| Formula | Space group | Case | Method | D(E) averaged from about 0.2 eV below to about 0.2 eV above EF [states/eV per atom] |
|---|---|---|---|---|
| Ca1 In2 Sb1 | P4/mmm | at p = 4.5 GPa | LDA | 0.440 |
| α-MoB | - | - | LDA | 0.320 |